{"formula": "theta-Al₂O₃", "sg": "C2/m", "case": "Hf on the Al site complexed with Si on the Al site, charge -1, spin 1/2, on the Al site with 4 O at a mean 1.77 Å and the Al site with 6 O at a mean 1.93 Å, about Cs symmetry, nucleus: Al with 6 O at 1.78 to 1.98 Å, 3.08 Å from the atom with the most spin, mean of 2 alike", "xc": "HSE06", "quadrupole coupling eQVzz/h of ²⁷Al [MHz]": -5.78, "field-gradient asymmetry η": 0.20, "net spin on the atom (in its Voronoi cell) [electrons]": 0.008, "net s spin on the atom (in its PAW sphere) [electrons]": 0.005, "net p spin on the atom (in its PAW sphere) [electrons]": 0.003, "net d spin on the atom (in its PAW sphere) [electrons]": 0.001}
{"formula": "w-AlN", "case": "Mo on the Al site, charge -1, spin 2, about C1 symmetry, nucleus: Al with 4 N at 1.86 to 1.91 Å, 3.17 Å from the atom with the most spin", "xc": "PBEsol on HSE06 geometries", "remark": "the sign means little, as η is near 1", "quadrupole coupling eQVzz/h of ²⁷Al [MHz]": -3.27}